Calculated properties

With PBEsol, we obtain for pentatitanium trisilicide (space group P63/mcm, no. 193) (after r2SCAN structural relaxation) an average Fermi velocity of 2.72 ×10⁵ m/s.
Calculations on La2BiN (space group P4/nmm) (r2SCAN structure) with r2SCAN with spin–orbit coupling (remark: without dispersion, so weakly bound layers or chains may lie too far apart; its Fermi surface is small, so slight doping could change this greatly; it has a gap, or nearly one, in some functional, so may be no metal) yield an average Fermi velocity of 3.05 ×10⁵ m/s.
With LAK, we obtain for Pt5HgP (space group P4/mmm, no. 123) (after r2SCAN structural relaxation) an average Fermi velocity of 6.50 ×10⁵ m/s.
With HSE06, we obtain for Heusler Ni2TaGa (after r2SCAN structural relaxation) (remark: the lattice has imaginary phonons at 295 K in one or more functionals) an average Fermi velocity of 5.87 ×10⁵ m/s.
Calculations on CrB-type HfAl (space group Cmcm, no. 63) (r2SCAN-relaxed structure, a < c < b) with r2SCAN yield an average Fermi velocity of 5.99 ×10⁵ m/s.
With PBEsol, we obtain for sudburyite (palladium monoantimonide) (space group P63/mmc, no. 194) (after r2SCAN structural relaxation) an average Fermi velocity of 9.36 ×10⁵ m/s.
With HSE06, we obtain for BaSn (space group Cmcm, no. 63) (after r2SCAN structural relaxation, unit cell with c < a < b) an average Fermi velocity of 5.18 ×10⁵ m/s.
With r2SCAN, we obtain for MgNi6Ge6 (space group P6/mmm) (r2SCAN structure) an average Fermi velocity of 4.18 ×10⁵ m/s.
With r2SCAN, we obtain for Y2B3C2 (space group Cmmm, no. 65) (r2SCAN-relaxed structure, a < c < b) an average Fermi velocity of 6.26 ×10⁵ m/s.
With PBEsol, we obtain for YPt2Sn (space group P63/mmc) (r2SCAN structure) an average Fermi velocity of 6.50 ×10⁵ m/s.
Calculations on Li2RhIn (space group F-43m, no. 216) (after r2SCAN structural relaxation) with LAK yield an average Fermi velocity of 8.60 ×10⁵ m/s.
Calculations on RhSn4 (space group I41/acd, no. 142) (after r2SCAN structural relaxation) with r2SCAN yield an average Fermi velocity of 6.90 ×10⁵ m/s.
Calculations on La11Ni4In9 (space group Cmmm, no. 65) (after r2SCAN structural relaxation, unit cell with c < a < b) with LAK yield an average Fermi velocity of 3.37 ×10⁵ m/s.
With HSE06, we obtain for HgCd2 (space group I4/mmm) (r2SCAN structure) an average Fermi velocity of 15.4 ×10⁵ m/s.
Calculations on indium monobismuthide (space group P4/nmm, no. 129) (after r2SCAN structural relaxation) with PBEsol (remark: without dispersion, so weakly bound layers or chains may lie too far apart) yield an average Fermi velocity of 7.40 ×10⁵ m/s.
Calculations on BaIrIn2 (space group Cmcm, no. 63) (r2SCAN-relaxed structure, a < c < b) with LAK yield an average Fermi velocity of 5.74 ×10⁵ m/s.
Calculations on cubic dititanium carbide (after r2SCAN structural relaxation) with r2SCAN yield an average Fermi velocity of 3.49 ×10⁵ m/s.
Calculations on YIrSi (space group Pnma) (r2SCAN structure, axes b < a < c) with LAK yield an average Fermi velocity of 3.95 ×10⁵ m/s.
Calculations on ScCu4In (space group F-43m, no. 216) (after r2SCAN structural relaxation) with HSE06 yield an average Fermi velocity of 4.78 ×10⁵ m/s.
Calculations on Y2Ni12P7 (space group P-6) (r2SCAN structure) with r2SCAN with spin–orbit coupling yield an average Fermi velocity of 2.11 ×10⁵ m/s.
Calculations on Lu3Ni7B2 (space group P63/mmc, no. 194) (after r2SCAN structural relaxation) with HSE06 yield an average Fermi velocity of 4.29 ×10⁵ m/s.
Calculations on Pt5TlP (space group P4/mmm, no. 123) (after r2SCAN structural relaxation) with LAK yield an average Fermi velocity of 6.90 ×10⁵ m/s.
Calculations on Chevrel phase LiMo6Se8 (space group R-3, no. 148) (after r2SCAN structural relaxation) with r2SCAN yield an average Fermi velocity of 1.70 ×10⁵ m/s.
Calculations on Hf2CuSi4 (space group Cmcm) (r2SCAN structure, axes c < a < b) with r2SCAN with spin–orbit coupling yield an average Fermi velocity of 5.66 ×10⁵ m/s.